Simulation summary

crystal; system; functional; remark; result
HF2⁻-induced splitting of the Si–N bond of the water-solvated silicon nitride cluster Si(NH2)2(OH)-NHSiH3; 3 additional explicit water molecules, 1 M etchant, associative mechanism; DLPNO-CCSD(T)/CBS//B3LYP-D4 plus ωB97M-V/SMD solvation; "this method missed its lab check; the change with temperature is unreliable; probably overstates the barrier, as another protonated group would leave first; ωB97M-V's Si-N barriers are far below those from measured etch rates"; log10 of the Eyring rate per bond in s⁻¹ (80 °C, 1 mol/L of etchant) -0.3
aqueous-phase H2O2 oxidation of the Si-Si bond in a Si(GeH3)2(OH)-SiH3 cluster representing SiGe; extra explicit H2O: 3, etchant: 1 mol/L, reaction type: multistep oxidation; ωB97M-V/C-PCM//B3LYP-D4; "this method missed its lab check; the change with temperature is unreliable"; log10 of the Eyring rate per bond in s⁻¹ (80 °C, 1 mol/L of etchant) -5.7
reaction in which H2PO4⁻ helps water split the Si–N bond of the silicon nitride model fragment Si(NH2)3-NHSiH3 in an aqueous medium; 3 additional explicit water molecules, 1 M etchant, associative mechanism; PBE0-D3(BJ)/SMD//B3LYP-D4; "this method missed its lab check; the change with temperature is unreliable; another path, with a much lower barrier, may be taken instead; ωB97M-V's Si-N barriers are far below those from measured etch rates"; "log10 of the Eyring rate per bond in s⁻¹ (80 °C, 1 mol/L of etchant) 6.9; log10 of the Eyring rate per bond in s⁻¹ (160 °C, 1 mol/L of etchant) 6.3"
aqueous cleavage of the Si-Si bond of SiH(OH)-SiH2 in the ring SiH(OH)(SiH2)3 (a cluster model of amorphous silicon) by HF; 3 additional explicit water molecules, 1 M etchant, associative mechanism; LC-ωPBE-D3(BJ)/SMD//B3LYP-D4; "this method missed its lab check; the change with temperature is unreliable"; log10 of the Eyring rate per bond in s⁻¹ (80 °C, 1 mol/L of etchant) 1.7
W-O bond breaking by F⁻(aq) in WO3 modeled as a WO2(OH)-OWO2OH cluster; 3 additional explicit water molecules, 1 M etchant, pathway in which the metal first binds the incoming group; PBE0-D3(BJ)/SMD//B3LYP-D4; "this method missed its lab check; the change with temperature is unreliable; the metal has fewer neighbors than in many solids, so may react far more easily than its film; the metal may hold too few waters; ωB97M-V's barriers on metals are below measured ones; forms with a further bridge, which can be much lower, were left out"; log10 of the Eyring rate per bond in s⁻¹ (80 °C, 1 mol/L of etchant) 7.9
the aqueous cleavage of the Si-O bond of Si(CH2NH2)(OH)2-OSiH3 (a cluster model of a low-k film or a silane's monolayer) by OH⁻; 3 further explicit waters, etchant at 1 mol/L, associative path; r2SCAN-D4/SMD//B3LYP-D4; "this method missed its lab check; the change with temperature is unreliable"; log10 of the Eyring rate per bond in s⁻¹ (80 °C, 1 mol/L of etchant) 3.6
splitting of SiHF2-H at the Si-H bond by F⁻ under aqueous conditions; 3 additional explicit water molecules, 1 M etchant, associative mechanism; DLPNO-CCSD(T)/CBS//B3LYP-D4 plus ωB97M-V/SMD solvation; "this method missed its lab check; the change with temperature is unreliable"; log10 of the Eyring rate per bond in s⁻¹ (80 °C, 1 mol/L of etchant) -3.4
H2SO4-mediated Al–O bond scission in the Al2O3 model cluster Al(OH)2(H2O)-OAl(OH)2(H2O) in water; with 3 extra waters treated explicitly, 1 mol L⁻¹ preassembled etchant, metal first coordinates the incoming group; r2SCAN-D4/SMD//B3LYP-D4; "this method missed its lab check; the change with temperature is unreliable; the metal has fewer neighbors than in many solids, so may react far more easily than its film; the metal may hold too few waters; ωB97M-V's barriers on metals are below measured ones; forms with a further bridge, which can be much lower, were left out"; "log10 of the Eyring rate per bond in s⁻¹ (80 °C, 1 mol/L of preassociated etchant) 3.9; log10 of the Eyring rate per bond in s⁻¹ (160 °C, 1 mol/L of preassociated etchant) 5.2"